Q: What does r2SCAN give for Hf3TiO8 (hafnium titanium oxide) (I-42m)?
A: The gap slope with pressure is 5.2 meV/GPa, the theoretical gap slope with log volume is -1.08 eV, the theoretical least direct gap slope with log volume is -1.07 eV and the hydrostatic bulk modulus is 208 GPa.

Q: What does r2SCAN give for Ni7ZnP2 (nickel zinc phosphide) (I4/mmm)?
A: The theoretical band gap is 0.0 eV.

Q: What does r²SCAN+rVV10 give for Ca2PdIn (R3m)?
A: The mean Bader basin volume (Ca) is 16.6 Å³, the mean Bader basin volume (Pd) is 34.2 Å³ and the mean Bader basin volume (In) is 36.2 Å³.

Task: estimate the r²SCAN+rVV10 result for C16H28CoN2O8 (P-1).
Answer: volume 8 Å³ per atom

Q: What does r2SCAN give for CaPdAuGe2 (calcium palladium gold germanide) (I-4m2)?
A: The electrons per atom (filled shells, Ge 4p) is 3.2 and the band centre from the Fermi level (filled shells, Ge 4p) is -3.45 eV.

Task: estimate the r2SCAN result for In2AlP3 (I-4m2).
Answer: mean Bader charge (In) 0.96 e, mean Bader charge (Al) 2.17 e and mean Bader charge (P) -1.37 e

Q: What does r²SCAN+rVV10 give for Tl3CeBi2Se6 (C2/m)?
A: The field gradient Vzz (Bi) is -3.53 ×10²¹ V/m², the field gradient's asymmetry (Bi) is 0.29, the quadrupole coupling size (Bi) is 36.0 MHz and the highest NQR line (Bi) is 5.96 MHz.

Task: estimate the r2SCAN result for CeAuSn intermetallic (P63mc).
Answer: bulk modulus 77 GPa

Q: What does r²SCAN with spin–orbit coupling give for Ge2ON2 (Imm2)?
A: The valence spin splitting is 0.00 meV and the conduction spin splitting is 0.00 meV.

Task: estimate the r²SCAN+rVV10 result for RbLiNbCl6 (rubidium lithium niobium chloride) (P-31c).
Answer: theoretical band gap 0.5 eV

Task: estimate the r2SCAN result for Ca4Mg3Ir2 intermetallic (C2/m).
Answer: plasma frequency 3.17 eV, rms Fermi velocity 4.31 ×10⁵ m/s, resistivity times mean free path 22.9 ×10⁻¹⁶ Ω m², lowest plasma frequency 2.66 eV, highest plasma frequency 3.49 eV and resistivity times mean free path along best axis 18.9 ×10⁻¹⁶ Ω m²

Task: estimate the r2SCAN result for ZrV2Ga2 intermetallic (I4/mmm).
Answer: unscreened plasma energy of free electrons 3.63 eV, least unscreened plasma energy over polarisations 3.01 eV, lowest plasmon 17.31 eV, sunlight absorbed by an opaque piece 45 %, daylight through a 10 nm film 19 % and width of hyperbolic range 0.00 eV

Task: estimate the r2SCAN result for Ca6InAl2 intermetallic (Immm).
Answer: electrons per atom (filled shells, In 5s) 1.6, band centre from the Fermi level (filled shells, In 5s) -4.94 eV, electrons per atom (filled shells, In 5p) 3.6, band centre from the Fermi level (filled shells, In 5p) -0.99 eV, electrons per atom (filled shells, Al 3p) 3.2 and band centre from the Fermi level (filled shells, Al 3p) -1.32 eV

Q: What does r2SCAN give for Ti5NbIr2 intermetallic (P-4m2)?
A: The bulk modulus is 186 GPa.

Task: estimate the r2SCAN result for Na2PbNpF8 (sodium lead neptunium fluoride) (Pmmm).
Answer: mean electron effective mass 25.00 electron masses

Q: What does r2SCAN give for BaCl2F8 (I-4)?
A: The formation energy is -1.7 eV per atom.